Crystal	Case	Theory	Remark	Ground-state IAO charge of Si [e]
monoclinic HfO₂(001) slab supported on non-crystalline SiO₂	Si atom (bonded to 4 O at 1.59 to 1.67 Å; 2.3 Å from the defect's centre; 0.9 Å into the amorphous SiO2 from the interface) at interstitial H (charge +1; 1.7 Å into the amorphous SiO2 from the interface) in a stack	HSE06 hybrid DFT	one small model of the interface	1.77
nitrided SiO₂ on the (0001) and (000-1) faces of 4H-SiC	Si atom (bonded to 1 H at 1.51 Å, 3 O at 1.66 to 1.76 Å and 1 N at 1.92 Å; bonded to the added H; 2.0 Å into the amorphous SiO2 from the interface at the Si face (0001) of 4H-SiC) at interstitial H (charge -1; 3.1 Å into the amorphous SiO2 from the interface at the Si face (0001) of 4H-SiC) in a stack	HSE06 hybrid DFT	one small model of the interface	1.45
Si3N4 on Si(001)	Si atom (bonded to 4 Si at 2.32 to 2.37 Å; 3.2 Å from the defect's centre; 7.9 Å into the Si from the other interface) at interstitial H (charge +1; 8.3 Å into the Si from the interface) in a stack	HSE06 hybrid DFT	one small model of the interface	-0.01
HfO₂/SiO₂/Si₀.₅Ge₀.₅(001) (channel strained to Si)	Si atom (bonded to 1 F at 1.61 Å, 2 Si at 2.37 to 2.44 Å and 1 Ge at 2.41 Å; bonded to the added F; 0.5 Å into the Si0.5Ge0.5 from the Si0.5Ge0.5/SiO2 interface at the channel's upper face) at a Si dangling bond (backed by two Si and one Ge) with added F (charge 0; 0.2 Å into the amorphous SiO2 from the Si0.5Ge0.5/SiO2 interface at the channel's upper face) in a stack	HSE06 hybrid DFT	one small model of the interface; the alloy is an ordered stand-in	0.64
Al2SiO5 on GaN(0001)	added Si atom (bonded to 3 N at 1.70 to 1.71 Å; 1.4 Å into the GaN from the interface at the Ga face (0001) of GaN) at a Ga dangling bond (backed by three N) with Si in place of the Ga (charge +2; 1.4 Å into the GaN from the interface at the Ga face (0001) of GaN) in a stack	HSE06 hybrid DFT	one small model of the interface	1.49
(001)Si/SiO₂ structure	Si atom (bonded to 1 P at 2.29 Å and 3 Si at 2.34 to 2.41 Å; bonded to the added P; 1.9 Å into the Si from the interface) at a Si dangling bond (backed by three Si, a model of the Pb1 centre) with P in place of the Si (charge 0; 0.6 Å into the Si from the interface) in a stack	HSE06 hybrid DFT	one small model of the interface	0.02
HfO₂/SiO₂/Si(001)	Si atom (bonded to 1 O at 1.61 Å and 3 Si at 2.33 to 2.35 Å; bonded to the added O; 7.5 Å into the Si from the Si/SiO2 interface at the channel's upper face) at interstitial O (charge 0; 6.5 Å into the Si from the Si/SiO2 interface at the channel's upper face) in a stack	HSE06 hybrid DFT	one small model of the interface	0.57
fully strained Si₀.₅Ge₀.₅ epilayer on (001)-oriented silicon	Si atom (bonded to 3 Si at 2.35 to 2.42 Å; 3.5 Å from the defect's centre; 3.4 Å into the Si from the interface) at a Si vacancy (charge -2; 3.4 Å into the Si from the interface) in a stack	HSE06 hybrid DFT	one small model of the interface	-0.12
nitrided SiO₂ on Si₀.₇₅Ge₀.₂₅(110) strained to the Si lattice constant	Si atom (bonded to 1 N at 1.72 Å and 2 Si at 2.29 to 2.31 Å; 1.7 Å from the defect's centre; 1.0 Å into the Si0.75Ge0.25 from the interface) at an N dangling bond (backed by two Si) (charge 0; spin moment 1 μB; 0.2 Å into the Si0.75Ge0.25 from the interface) in a stack	HSE06 hybrid DFT	one small model of the interface; the defect has rebonded away from its first site	0.36
HfO₂/SiO₂/Si₀.₇₅Ge₀.₂₅(001) (channel strained to Si)	Si atom (bonded to 3 Si at 2.31 to 2.33 Å and 1 Ge at 2.37 Å; 4.0 Å from the defect's centre; 6.0 Å into the Si0.75Ge0.25 from the Si0.75Ge0.25/SiO2 interface at the channel's upper face) at C on Si's site with added H (charge 0; spin moment 1 μB; 3.1 Å into the Si0.75Ge0.25 from the Si0.75Ge0.25/SiO2 interface at the channel's upper face) in a stack	HSE06 hybrid DFT	one small model of the interface; the alloy is an ordered stand-in	0.02
SiO2 on Si3N4	Si atom (bonded to 1 O at 1.65 Å and 3 N at 1.72 to 1.76 Å; 3.0 Å from the defect's centre; 1.8 Å into the amorphous Si3N4 from the interface) at an N dangling bond (backed by two Si) with Se in place of the N (charge 0; 4.2 Å into the amorphous Si3N4 from the interface) in a stack	HSE06 hybrid DFT	one small model of the interface	1.54